Computed values

| crystal | space group | method | result |
|---|---|---|---|
| orthorhombic Ca2MgWN4 | Pmn2_1 | r2SCAN meta-GGA | cohesive energy with SOC 5.25 eV atom⁻¹ |
| orthorhombic Au4In3Sb | Pmm2 | r2SCAN meta-GGA | width of the hyperbolic region 0.00 eV; absorptive part ε2 of the interband dielectric function averaged from 800 to 2500 nm 72 |
| tetragonal Cs3Pb2I2Br5 | I4/mmm | r²SCAN+rVV10 | formation energy per atom -1.5 eV atom⁻¹ |
| CuGaAl | P4/nmm | r2SCAN meta-GGA | formation energy per atom -0.2 eV atom⁻¹ |
| orthorhombic ZrNbN2 | Pbcm | r2SCAN meta-GGA | NN Nb–N separation 2.20 angstrom; NN Zr–N separation 2.24 angstrom |
| orthorhombic Ti4FeN2 | Cmcm | r2SCAN meta-GGA | real part of the dielectric function at 633 nm 2.4; ε″(633 nm) 25 |
| tetragonal BaLa2Ta2N6 | I4/mmm | HSE06 hybrid DFT | calculated direct band gap 0.49 eV; calculated band-gap energy (incl. SOC) 0.48 eV; calculated Eg^dir (with SOC) 0.48 eV |
| orthorhombic MgAuZn | Cmcm | r2SCAN meta-GGA | calculated energy band gap 0.0 eV |
| monoclinic Rh2IrS6 | C2/m | r2SCAN meta-GGA | electric field gradient (EFG) Vzz at rhodium nuclei -4.78 ×10²¹ V/m²; rhodium electric field gradient (EFG) asymmetry parameter 0.62 |
| monoclinic CsCeP4O12 | P2_1 | r²SCAN+U | net spin moment 0.1 μB/atom |
| orthorhombic RbB5O6(OH)4·2H2O | Aea2 | r²SCAN+rVV10 | average electron effective mass 0.59 m_0 |
| LaCu2Sb2O4Se2 | I4/mmm | r²SCAN+rVV10 | width of the hyperbolic region 0.49 eV; absorptive part ε2 of the interband dielectric function averaged from 800 to 2500 nm 5.8 |
| C2H3CuN4S | P21/c | HSE06 hybrid DFT | calculated direct band gap 3.56 eV; calculated band-gap energy (incl. SOC) 3.51 eV |
| monoclinic YAuGa | C2/m | r2SCAN meta-GGA | Ga–Ga nearest-neighbor distance 2.55 angstrom; NN Au–Ga separation 2.58 angstrom; NN Y–Au separation 3.05 angstrom |
| monoclinic K2CrPuS4 | P2/m | r2SCAN meta-GGA | magnetic moment at the Cr site 3.02 Bohr magnetons; magnetic moment at the Pu site 4.64 Bohr magnetons |
| monoclinic Ca3AgIn3 | C2/m | r2SCAN meta-GGA | ρλ product along the least favorable axis 53.8 ×10⁻¹⁶ Ω m² |
| monoclinic C11H10N2O2 | Cc | r²SCAN+rVV10 | energy spacing of the two uppermost valence bands 0.00 eV |
| tetragonal CeOsGe3 | I4mm | r2SCAN meta-GGA | net spin moment 0.0 μB/atom |
| orthorhombic Pd2Ag3Au | Cmmm | r2SCAN meta-GGA | electric field gradient (EFG) Vzz at palladium nuclei 1.70 ×10²¹ V/m²; palladium electric field gradient (EFG) asymmetry parameter 0.10; size of the Pd NMR quadrupolar coupling CQ 27.1 MHz; highest ν_NQR(Pd) 8.11 MHz |
| SrTiGe2O7 | C2 | r2SCAN meta-GGA | Ti 3d orbital occupancy per atom 1.9; DOS-weighted average of E − E_VBM over occupied Ti 3d states -3.02 eV; Ge 4s orbital occupancy per atom 0.5; DOS-weighted average of E − E_VBM over occupied Ge 4s states -7.06 eV; Ge 4p orbital occupancy per atom 1.0; DOS-weighted average of E − E_VBM over occupied Ge 4p states -3.97 eV |
| cubic Fe15Ir | Pm-3m | r2SCAN meta-GGA | real part of the dielectric function at 633 nm -1.4; ε″(633 nm) 20 |
| Cs2TlYF6 | Fm-3m | r2SCAN meta-GGA | mean Cs Bader volume 38.4 Å3; mean Tl Bader volume 27.6 Å3; mean Y Bader volume 12.1 Å3; mean F Bader volume 18.0 Å3 |
| cubic ScHfPdAu | F-43m | r2SCAN meta-GGA | electronic density of states at the Fermi level N(EF) 0.73 per eV per atom |
| tetragonal ordered Hf0.5Ti0.5Zn3 | P4/mmm | r2SCAN meta-GGA | net spin moment 0.0 μB/atom |